DFT results

Task: estimate the DFT (r2SCAN) result for AgRhF4 in Cmmm.
Answer: ΔH$_f$ -1.6 eV atom⁻¹